Computed values

We ran r2SCAN+rVV10 on Al-doped t-HfO2 (P42/nmc, 12.5% cation substitution, 3.12% of O sites vacant for charge compensation, dopants filling successive cation planes normal to the polar-phase c axis) (Hf28Al4O62 supercell, cell shape and volume relaxed to zero stress) (remark: the tetragonal cell is distorted, and is tetragonal only on average) and found that its mean q_B(Al) is 2.58 e, its mean q_B(Hf) is 2.73 e and its mean q_B(O) is -1.40 e.
When wurtzite AlN with Zn on 25% of the cation sites and Hf on 25% of the cation sites (stress-free, one quasi-random Al24Zn12Hf12N48 cell) is calculated with r2SCAN+rVV10, the mean q_B(Al) is 2.50 e, the mean q_B(Zn) is 1.09 e, the mean q_B(Hf) is 2.33 e and the mean q_B(N) is -2.10 e.
When wurtzite-type AlN with boron substituted on 4.17% of the cation sites ((0001) film, biaxial strain ε = +2%, one quasi-random cation arrangement in an Al46B2N48 cell) is calculated with r2SCAN+rVV10, the mean q_B(Al) is 2.50 e, the mean q_B(B) is 2.17 e and the mean q_B(N) is -2.48 e.
We ran r2SCAN+rVV10 on Mg/Hf co-substituted wurtzite AlN with cation-site fractions of 25% Mg and 25% Hf (relaxed lattice parameters and positions (zero stress), one Al24Mg12Hf12N48 SQS, no configurational averaging) and found that its mean q_B(Al) is 2.49 e, its mean q_B(Mg) is 1.70 e, its mean q_B(Hf) is 2.33 e and its mean q_B(N) is -2.25 e.
We ran r2SCAN+rVV10 on wurtzite Al0.75Sc0.25N with Zr on 12.5% of the cation sites and compensating vacancies on 4.17% of the cation sites (stress-free, one quasi-random Al28Sc12Zr6N48 cell) and found that its mean q_B(Al) is 2.49 e, its mean q_B(Zr) is 2.32 e, its mean q_B(Sc) is 1.89 e and its mean q_B(N) is -2.22 e.
When wurtzite-type AlN with scandium substituted on 25% of the cation sites ((0001) film, biaxial strain ε = +1%, one quasi-random cation arrangement in an Al36Sc12N48 cell) is calculated with r2SCAN+rVV10, the mean q_B(Al) is 2.49 e, the mean q_B(Sc) is 1.89 e and the mean q_B(N) is -2.34 e.
When zinc-blende Al0.75Sc0.25N doped with 18.8% Ca on the cation sublattice and compensated by 6.25% vacancies on the N sublattice (relaxed lattice parameters and positions (zero stress), one Al27Sc12Ca9N45 SQS, no configurational averaging) is calculated with r2SCAN+rVV10, the mean q_B(Al) is 2.46 e, the mean q_B(Sc) is 1.84 e, the mean q_B(Ca) is 1.42 e and the mean q_B(N) is -2.25 e.
When rock-salt AlN with 18.8% of the cations replaced by Ca and 6.25% of the N atoms removed for charge neutrality (relaxed lattice parameters and positions (zero stress), one Al39Ca9N45 SQS, no configurational averaging) is calculated with r2SCAN+rVV10, the mean q_B(Al) is 2.50 e, the mean q_B(Ca) is 1.42 e and the mean q_B(N) is -2.45 e.
When monoclinic (P21/c) Hf0.5Zr0.5O2 with Al on 12.5% of the cation sites and Nb on 12.5% of the cation sites (stress-free, one quasi-random Hf12Zr12Al4Nb4O64 cell) is calculated with r2SCAN+rVV10, the mean q_B(Al) is 2.60 e, the mean q_B(Hf) is 2.72 e, the mean q_B(Zr) is 2.68 e, the mean q_B(Nb) is 2.88 e and the mean q_B(O) is -1.35 e.
We ran r2SCAN+rVV10 on indium-doped AlN, rocksalt phase, doping level 25% of cation sites (relaxed lattice parameters and positions (zero stress), one Al36In12N48 SQS, no configurational averaging) and found that its mean q_B(Al) is 2.53 e, its mean q_B(In) is 1.73 e and its mean q_B(N) is -2.33 e.
We ran r2SCAN+rVV10 on h-BN-like AlN with 8.33% Sc substitution on the cation sublattice, layers constrained to be planar (lattice-matched in plane to wurtzite (0001), biaxially strained by -1%, one SQS supercell (Al44Sc4N48)) and found that its mean q_B(Al) is 2.53 e, its mean q_B(Sc) is 1.84 e and its mean q_B(N) is -2.47 e.
When Zn/Zr co-substituted wurtzite AlN with cation-site fractions of 16.7% Zn and 16.7% Zr ((0001) film, biaxial strain ε = +2%, one quasi-random cation arrangement in an Al32Zn8Zr8N48 cell) is calculated with r2SCAN+rVV10, the mean q_B(Al) is 2.49 e, the mean q_B(Zn) is 1.09 e, the mean q_B(Zr) is 2.31 e and the mean q_B(N) is -2.23 e.
We ran r2SCAN+rVV10 on AlN:Mg,Ta (16.7 and 8.33 cat%, respectively), layered hexagonal structure with the layers fixed flat (lattice-matched in plane to wurtzite (0001), biaxially strained by +2%, one SQS supercell (Al36Mg8Ta4N48)) and found that its mean q_B(Al) is 2.52 e, its mean q_B(Mg) is 1.70 e, its mean q_B(Ta) is 2.54 e and its mean q_B(N) is -2.39 e.
We ran r2SCAN+rVV10 on layered hexagonal (held flat) Al0.75Sc0.25N with In on 12.5% of the cation sites (stress-free, one quasi-random Al30Sc12In6N48 cell) and found that its mean q_B(Al) is 2.51 e, its mean q_B(In) is 1.62 e, its mean q_B(Sc) is 1.89 e and its mean q_B(N) is -2.24 e.
We ran r2SCAN+rVV10 on scandium-doped AlN, rocksalt phase, doping level 37.5% of cation sites (relaxed lattice parameters and positions (zero stress), one Al30Sc18N48 SQS, no configurational averaging) and found that its mean q_B(Al) is 2.52 e, its mean q_B(Sc) is 1.89 e and its mean q_B(N) is -2.29 e.
We ran r2SCAN+rVV10 on polar Pca2₁ Hf0.5Zr0.5O2 with cation-site Al and anion-site F fractions of 3.12% and 1.56% respectively (relaxed lattice parameters and positions (zero stress), one Zr16Hf15AlO63F SQS, no configurational averaging) and found that its mean q_B(Al) is 2.60 e, its mean q_B(Hf) is 2.73 e, its mean q_B(Zr) is 2.69 e, its mean q_B(O) is -1.36 e and its mean q_B(F) is -0.88 e.
When held-flat layered hexagonal Al0.67Sc0.33N with 12.5% O substituting on the anion sublattice and 4.17% charge-compensating vacancies on the cation sublattice (relaxed lattice parameters and positions (zero stress), one Al30Sc16N42O6 SQS, no configurational averaging) is calculated with r2SCAN+rVV10, the mean q_B(Al) is 2.52 e, the mean q_B(Sc) is 1.90 e, the mean q_B(N) is -2.30 e and the mean q_B(O) is -1.56 e.
We ran r2SCAN+rVV10 on wurtzite-type AlN with lutetium substituted on 8.33% of the cation sites ((0001) film, biaxial strain ε = -2%, one quasi-random cation arrangement in an Al44Lu4N48 cell) and found that its mean q_B(Al) is 2.50 e, its mean q_B(Lu) is 1.91 e and its mean q_B(N) is -2.45 e.
We ran r2SCAN+rVV10 on ytterbium-doped AlN, rocksalt phase, doping level 25% of cation sites (relaxed lattice parameters and positions (zero stress), one Al36Yb12N48 SQS, no configurational averaging) and found that its mean q_B(Al) is 2.51 e, its mean q_B(Yb) is 1.93 e and its mean q_B(N) is -2.37 e.
We ran r2SCAN+rVV10 on wurtzite-type Al0.75Sc0.25N with yttrium substituted on 8.33% of the cation sites ((0001) film, biaxial strain ε = 0%, one quasi-random cation arrangement in an Al32Sc12Y4N48 cell) and found that its mean q_B(Al) is 2.49 e, its mean q_B(Y) is 1.96 e, its mean q_B(Sc) is 1.88 e and its mean q_B(N) is -2.29 e.
When h-BN-like AlN with 41.7% Cr substitution on the cation sublattice, layers constrained to be planar (relaxed lattice parameters and positions (zero stress), one Al28Cr20N48 SQS, no configurational averaging) is calculated with r2SCAN+rVV10 (remark: an electronic state is unsure), the mean q_B(Al) is 2.52 e, the mean q_B(Cr) is 1.58 e and the mean q_B(N) is -2.13 e.
We ran r2SCAN+rVV10 on h-BN-like AlN with 8.33% Nd substitution on the cation sublattice, layers constrained to be planar (relaxed lattice parameters and positions (zero stress), one Al44Nd4N48 SQS, no configurational averaging) and found that its mean q_B(Al) is 2.51 e, its mean q_B(Nd) is 1.84 e and its mean q_B(N) is -2.46 e.
We ran r2SCAN+rVV10 on vacancy-compensated Al-doped Hf0.5Zr0.5O2 in the antipolar Pbca structure, 6.25% Al on cation sites, 1.56% V_O on O sites (lattice-matched to the polar phase's (111) plane under 0% biaxial strain, own minimum-energy orientation, cation disorder from a single Hf15Zr15Al2O63 SQS) and found that its mean q_B(Al) is 2.59 e, its mean q_B(Hf) is 2.73 e, its mean q_B(Zr) is 2.68 e and its mean q_B(O) is -1.37 e.
We ran r2SCAN+rVV10 on wurtzite AlN with Sc on 16.7% of the cation sites ((0001) film at -2% biaxial strain, one quasi-random Al40Sc8N48 cell) and found that its mean q_B(Al) is 2.50 e, its mean q_B(Sc) is 1.87 e and its mean q_B(N) is -2.40 e.